Formula; System; Theory; Remark; Result
8-layer stack of BN in Ab Bc Ca Ab Bc Ca Ab Bc stacking; atomic planes listed from the bottom, A/B/C for anions and a/b/c for cations; HSE06 on r²SCAN+rVV10 geometries; not checked against measurements; "energy of the valence band top at K measured from the vacuum level above -5.803 eV; contribution of layer 1 from the bottom to the valence band maximum 100 %; contribution of layer 2 from the bottom to the valence band maximum 0.00 %; contribution of layer 3 from the bottom to the valence band maximum 0.00 %; contribution of layer 4 from the bottom to the valence band maximum 0.00 %; contribution of layer 5 from the bottom to the valence band maximum 0.00 %"
5-layer stack of WSe2 in AbA BcB CaC AbA BaB stacking; atomic planes listed from the bottom, A/B/C for anions and a/b/c for cations; HSE06 on r²SCAN+rVV10 geometries; not checked against measurements; "energy of the valence band top at the Gamma point measured from the vacuum level above -5.276 eV; contribution of layer 1 from the bottom to the valence band maximum 1 %; contribution of layer 2 from the bottom to the valence band maximum 12 %; contribution of layer 3 from the bottom to the valence band maximum 34 %; contribution of layer 4 from the bottom to the valence band maximum 41 %; contribution of layer 5 from the bottom to the valence band maximum 12 %"
a 3-layer stack of WS2 in AbA BcB CbC stacking; sites lettered from the bottom, anions in capitals; r²SCAN+rVV10; not checked against measurements; "energy of the valence band top at the Gamma point measured from the vacuum level above -5.414 eV; contribution of layer 1 from the bottom to the valence band maximum 19 %; contribution of layer 2 from the bottom to the valence band maximum 59 %; contribution of layer 3 from the bottom to the valence band maximum 22 %; E_CBM at K w.r.t. the vacuum above the top surface -4.042 eV; layer 1 character of the conduction-band minimum (bottom layer = 1) 100 %"
stack of α-In2Se3-type In2S3 (fourfold side up), α-In2Se3-type In2S3 (fourfold side down) and α-In2Se3-type In2S3 (fourfold side up) (bottom to top) in AcBbA BcCaB CbAaC stacking; atomic planes listed from the bottom, A/B/C for anions and a/b/c for cations; DFT (LDA); not checked against measurements; "vacuum-aligned VBM (upper-side vacuum) -5.474 eV; conduction band minimum relative to the top vacuum level -4.732 eV"
stack of α-In2Se3 (fourfold side down), α-In2Se3 (fourfold side up) and α-In2Se3 (fourfold side down) (bottom to top) in AbBcA CbAaC BcCaB stacking; atomic planes listed from the bottom, A/B/C for anions and a/b/c for cations; DFT (LDA); not checked against measurements; "vacuum-aligned VBM (upper-side vacuum) -6.405 eV; conduction band minimum relative to the top vacuum level -6.066 eV"
MoS2 (3 layers, stacking AbA/CaC/AbA); atomic planes listed from the bottom, A/B/C for anions and a/b/c for cations; DFT (LDA); not checked against measurements; "vacuum-aligned VBM (upper-side vacuum) -5.530 eV; conduction band minimum relative to the top vacuum level -4.575 eV"